Simulation summary

* aqueous complexation reaction [Ce(H2O)8]³⁺ + C2H3O2⁻ = [Ce(C2H3O2)(H2O)7]²⁺ + H2O, ligand, in any protonation state: acetate: r2SCAN-D4/SMD//B3LYP-D4 with 12 explicit outer waters (remark: the same calculation in ωB97M-V/SMD missed its lab check; the method's mean absolute error on like measurements is 1.9 log units; Ce's f orbital was held fixed, which can move it by several kJ/mol) log10 of the stability constant at 25 °C 3.0
* rutile germanium oxide, point defect Hf_Ge, neutral: hybrid DFT (HSE06) on-site force constant of Hf along the softest direction 20.0 eV/Å², on-site force constant of Hf along the intermediate principal axis 29.0 eV/Å², on-site IFC of Hf (stiffest axis) 39.4 eV/Å²
* CH2NH2(ads) → CHNH2(ads) + H(ads) on TiN(100) with mixed N/Ti termination: rev-vdW-DF2 (remark: not checked against measurements) Δ_rE for separately adsorbed species 1.18 eV
* substitutional F on the O site in amorphous In-Ga-O (In:Ga = 1:2), charge -1, as a fluoride ion, with two electrons trapped near it, with F bonded to Ga at 1.93 Å, Ga at 1.99 Å: DFT (r2SCAN) (remark: a learned potential made the glass; in a larger cell the conduction band may take its electrons) highest local vibrational mode frequency of the defect (harmonic, frozen host) 427 1/cm, net atomic charge of that F from Bader analysis -0.80 e
* gas-phase ion-pair formation e⁻ + Si(CH2tBu)F3 → SiF3⁻ + CH2tBu⁺ (rearranged) + e⁻: PBE0-D3(BJ)//ωB97X-D3(BJ) (remark: not checked against measurements) thermochemical reaction threshold ΔE(0 K) 8.20 eV
* gaseous RuH(OH)F4: ωB97X-V (remark: spin-contaminated; a species has a lower, rearranged form) μ 2.21 D
* diamond cubic Si [Fd-3m], H on Si's site: DD-RSH-CAM (remark: a charge may not be stable; this method missed its lab check) transition level ε(-/2-) measured from the VBM 1.08 eV, transition level ε(-/2-) measured down from the CBM 0.01 eV
* single B-for-Al substitution 4.2 Å under the mixed Al–Ni termination of NiAl(110): rev-vdW-DF2 (remark: this method missed its lab check on pure metals) substitution energy of B for Al (B referenced to gas-phase BH3 minus 3/2 H2, Al to solid Al) 1.03 eV
* ferroelectric LiNbO3 [R3c], Ge on Nb's site: hybrid DFT (HSE06) (remark: the host's gap is unsure; not checked against measurements) transition level ε(3+/-) measured from the VBM 1.52 eV, transition level ε(3+/-) measured down from the CBM 3.71 eV
* bare monoclinic HfO2(001), C atom (bonded to H and 2 C; one of 5 alike) of intact adsorbed aniline, coverage 0.95 per nm²: r2SCAN ΔSCF on r2SCAN+rVV10 geometries (remark: not checked against measurements; the surface is metastable, as it has a lower form) core-level C 1s binding-energy shift (relative to C bonded to H and 2 C in gaseous aniline, 1.39 and 1.39 Å from its heavy neighbours) 0.24 eV, initial-state part of the C 1s shift (relative to C bonded to H and 2 C in gaseous aniline, 1.39 and 1.39 Å from its heavy neighbours) 1.21 eV, final-state (screening) part of the C 1s shift (relative to C bonded to H and 2 C in gaseous aniline, 1.39 and 1.39 Å from its heavy neighbours) -0.97 eV
* TiP-type zirconium monoarsenide, r2SCAN structure: r2SCAN with spin–orbit coupling + Boltzmann transport with a constant mean free path (remark: not checked against measurements) three-axis-averaged transverse orbital Δρ/ρ(0) at Bℓ = 100 T nm (ℓ the mean free path) 3.9 %, three-axis-averaged transverse orbital Δρ/ρ(0) at Bℓ = 1000 T nm (ℓ the mean free path) 100 %, orbital LMR at B × MFP = 100 T nm (mean of three axes) 1.9 %, orbital LMR at B × MFP = 1000 T nm (mean of three axes) 29 %
* gas-phase silylation Al(CH3CH(CH3)O)(CH3)2 + SiH4 → Al(SiH3)(CH3)2 + CH3CH(CH3)OH: ωB97M-V//ωB97X-D3(BJ) Eckart transmission coefficient for the highest-energy transition state at 100 °C 1, Eckart transmission coefficient for the highest-energy transition state at 200 °C 1, Eckart transmission coefficient for the highest-energy transition state at 300 °C 1, Eckart transmission coefficient for the highest-energy transition state at 400 °C 1
* hcp-Ru asymmetric 70° (10 -6 -4 1)/(8 -6 -2 -9) grain boundary with O impurities, lowest arrangement found, 1.99 solute atoms per nm²: LAK + Landauer transport (remark: the same calculation in r2SCAN missed its lab check on pure metals' clean boundaries; the solute changed the boundary's structure) solute-induced increase in specific grain boundary resistance 0.037 fΩ m², area-normalized resistance 0.802 fΩ m², electron reflection coefficient R (mean), (10 -6 -4 1) side incidence 53.1 %, electron reflection coefficient R (mean), (8 -6 -2 -9) side incidence 58.7 %, area-normalized Landauer conductance 0.6970 ×10¹⁵ S/m²
* production of OH⁻ plus GeF2 by dissociative attachment of a free electron to vapor-phase GeF2(OH): B2GP-PLYP-D3(BJ)//ωB97X-D3(BJ) (remark: not checked against measurements) thermochemical reaction threshold ΔE(0 K) 0.19 eV
* an isolated pair of neutral Kr and Pb atoms, lowest electronic state found, relative to the separate atoms: scalar-relativistic Hartree-Fock (remark: not checked against measurements; lacks spin-orbit coupling, which matters here) pair interaction energy at an interatomic distance of 1.8 Å 14.82 eV, pair interaction energy at an interatomic distance of 2 Å 7.630 eV, pair interaction energy at an interatomic distance of 2.2 Å 3.959 eV, pair interaction energy at an interatomic distance of 2.4 Å 2.058 eV, pair interaction energy at an interatomic distance of 2.6 Å 1.067 eV, pair interaction energy at an interatomic distance of 2.8 Å 0.549 eV
* [In(H2PO2)(H2O)5]2+ in water, octahedral, singlet, ligand bound by 1 O; ligand, in any protonation state: hypophosphite: B3LYP-D4/C-PCM with 12 explicit outer waters mean length of the bonds between In and ligand O 2.144 Å, mean In–O(water) bond distance 2.204 Å, count of donated hydrogen bonds to outer-sphere water 9, total number of HBs accepted from the outer solvating waters 4